First-principles data

formula  system  functional  remark  result
bare Si(100)-p(2×2) surface with asymmetric dimers  one impact of a neutral 75 eV Ar atom, incident along the normal, aimed at a point 0.1 Å from the highest Si atom, on a line that passes 0.10 Å from Si at the top and 1.82 Å from Si 1.4 Å below the top, slab at 0 K, depths below the host's highest atom, negative above it  r2SCAN molecular dynamics  one trajectory, not a mean  projectile depth after 0.7 fs -3.77 angstrom; projectile depth after 4.1 fs -3.12 angstrom; projectile depth after 7.5 fs -2.47 angstrom; projectile depth after 11 fs -1.82 angstrom; projectile depth after 14.7 fs -1.18 angstrom; projectile depth after 16.4 fs -0.96 angstrom
clean W(100)  one impact of a neutral 25 eV He atom, incident along the normal, on a line that passes 0.70 Å from W at the top and 1.64 Å from W 1.5 Å below the top, slab at 0 K, depths below the host's highest atom, negative above it  r2SCAN molecular dynamics  one trajectory, not a mean  projectile depth after 0.4 fs -3.42 angstrom; projectile depth after 2.2 fs -2.77 angstrom; projectile depth after 4.1 fs -2.12 angstrom; projectile depth after 6 fs -1.47 angstrom; projectile depth after 8.1 fs -0.84 angstrom; projectile depth after 8.6 fs -0.75 angstrom
clean Pt(111)  one impact of a neutral 6.8 eV Xe atom, incident at 30° from the normal, on a line that passes 0.61 Å from Pt at the top and 0.42 Å from Pt 2.3 Å below the top, slab at 0 K, depths below the host's highest atom, negative above it  r2SCAN molecular dynamics  one trajectory, not a mean  projectile depth after 118.7 fs -1.60 angstrom; projectile depth after 160.2 fs -1.98 angstrom; projectile depth after 196.2 fs -2.53 angstrom; projectile depth after 232.2 fs -3.11 angstrom; projectile depth after 268.2 fs -3.69 angstrom; projectile depth after 304.2 fs -4.25 angstrom